Calculated properties

When RbCuUSe$_{3}$ (rubidium copper uranium selenide) [Cmcm] is calculated with r2SCAN+rVV10, the mean Bader charge (Rb) is 0.81 e, the mean Bader charge (Cu) is 0.33 e, the mean Bader charge (U) is 1.95 e and the mean Bader charge (Se) is -1.03 e.
When CaHfO3 [P4mm] is calculated with HSE06, the calculated least direct gap is 5.62 eV, the calculated band gap with spin-orbit coupling is 5.17 eV and the calculated least direct gap with spin-orbit coupling is 5.58 eV.
When ScNb$_{3}$In$_{2}$C$_{2}$ (scandium niobium indium carbide) [P3m1] is calculated with r²SCAN, the states at the Fermi level is 0.24 per eV per atom.
When Rb2PdTe2 [Immm] is calculated with r2SCAN+rVV10 shifted to the HSE06 gap, the refractive index at 589 nm (along a) is 4.41, the refractive index at 589 nm (along b) is 3.20 and the refractive index at 589 nm (along c) is 2.20.